orthorhombic Hf0.5Zr0.5O2(100)/amorphous SiO2 stack, Zr atom (bonded to 7 O at 1.99 to 2.62 Å; 3.3 Å from the defect's centre; 1.5 Å into the orthorhombic Hf0.5Zr0.5O2 from the interface) at an O vacancy with added N (charge +5; 1.0 Å into the amorphous SiO2 from the interface) in a stack by HSE (remark: one small model of the interface; the alloy is an ordered stand-in; includes a wider rearrangement of the stack; atoms move off their sites; the passivant doesn't stay bonded at the defect) => IAO-derived net atomic charge q(Zr) in the ground state 1.63 e